SrCuO2(0 0 1) surface (Cmcm, orthorhombic), film 8.0 angstroms in thickness; GGA-PBE; average distance from each atom to its closest neighbor 2.044 angstrom; geometric slab thickness excluding atomic radii 6.087 angstrom; smallest interatomic separation 1.880 angstrom
ordered Zn0.5Hg0.5Te(11-20) surface (R3m, rhombohedral), film 9.1 angstroms in thickness; PBE+D3(BJ) (remark: doubtful: it includes the strain energy of another functional's geometry); surface energy 0.31 J m-2
ordered Sn0.5Si0.5O2(0 1 0) surface (Cmmm, orthorhombic), film 12.9 angstroms in thickness; SevenNet-l3i5 (machine-learned potential); surface energy 1.13 J m-2
Sc4SeS5, sheet; GGA-PBE (remark: doubtful); conduction band minimum below the vacuum level 5.21 eV
nickel disilicide (NiSi2), slab model of the (111) surface, approx. thickness 9 Å, Mo instead of the outermost Si; GGA-PBEsol; WF 4.09 eV
Al3B3N3Sb2P (P-62m); DFT-LDA (remark: doubtful: it includes the strain energy of another functional's geometry); formation enthalpy -0.15 eV/atom
YGaO3 (R-3c, rhombohedral); WC; electron effective mass m* 0.52 mₑ
bcc iron(1 1 1) surface, film 9.8 angstroms in thickness; GGA-PBE; average distance from each atom to its closest neighbor 2.406 angstrom; geometric slab thickness excluding atomic radii 8.864 angstrom; smallest interatomic separation 2.379 angstrom
Cd2HgZn2S5(11-20) surface (R3m, rhombohedral), film 8.1 angstroms in thickness; MACE-MPA-0 (machine-learned potential); surface energy 0.25 J m-2
InAlO3(1 0 0) surface (C2/m, monoclinic), film 12.8 angstroms in thickness; SevenNet-0 (machine-learned potential); surface energy 0.38 J m-2
In2GaP3 (I-4m2, tetragonal), cadmium-for-gallium substitution (Cd_Ga), -1% biaxial strain in the (001) plane (indexed on the ordered cell), 1 in 5; PW91 (remark: doubtful: it includes the strain energy of another functional's geometry); substitutional energy 1.26 eV
BNbO4 (I41/amd), (110) surface, 8.8 Å film; GGA-PBE; calculated smallest direct gap 2.670 eV
galena (lead sulphide) (Fm-3m, cubic), (1 1 0) facet, film 4.2 angstroms in thickness; HSE06@PBE; ionization potential 5.32 eV; vs experimental value: PbS (Fm-3m): ionisation energy 5 eV (photoemission threshold)
Pd2AsP3 (P1); PET-OMat-S (machine-learned potential); formation enthalpy -0.39 eV/atom
Hf3Se5Te (R3, rhombohedral), freestanding sheet, 2-layer-thick film; r2SCAN+rVV10; electron effective mass m* 0.33 mₑ
tungsten mononitride (WN) (P63mc, hexagonal), neutral interstitial boron (B_i), supercell of 36 atoms; GGA-PBE; displacement d_max of the most displaced host atom 1.181 angstrom
C14 Mg2Y(10-10) surface, film 5.2 angstroms in thickness; PET-MAD-S 1.6 (machine-learned potential); surface energy 0.97 J m-2
SnSiC2 (I-42d), (110) surface, 5.0 Å film; GGA-PBE; surface energy 2.01 J m-2
magnesium telluride (MgTe) (P6422, hexagonal), neutral magnesium monovacancy (V_Mg), Mg-rich limit, 24-atom supercell; SevenNet-l3i5 (machine-learned potential); ΔEf 2.02 eV
Au7Cu (C2/m, monoclinic); DFT-LDA; DOS within ~0.4 eV of EF 0.275 states/eV per atom
ordered Cd0.5Zn0.5S (P3m1, trigonal); PBEsol+D3(BJ); cell volume per atom 21.7 Å³/atom
CoNiSi4 (R-3m, rhombohedral); AM05; DOS within ~0.2 eV of EF 0.177 states/eV per atom
InBr3 (C2/m); HSE06@PBE; calculated smallest direct gap 3.569 eV
lithium nickelate (LiNiO2) (I41/amd, tetragonal), magnesium-for-lithium substitution (Mg_Li), substituted fraction x = 1/8; GGA-PBE; DOS within ~0.4 eV of EF 0.373 states/eV per atom